First-principles data

orthorhombic hafnia (space group Pca2₁), zirconium–scandium defect pair (Zr_Hf–Sc_Hf), charge 0, spin 1/2, about C1 symmetry, nucleus: Sc with 7 O at 2.11 to 2.30 Å, part of the defect, 2.16 Å from the atom with the most spin by DD-PBE0 on HSE06 geometries (remark: transition-metal guests' couplings missed their lab check; the electron may be partly the host's own) -> isotropic ⁴⁵Sc hyperfine coupling a -14.1 MHz, axial ⁴⁵Sc hyperfine coupling b (A∥ = a + 2b) -0.32 MHz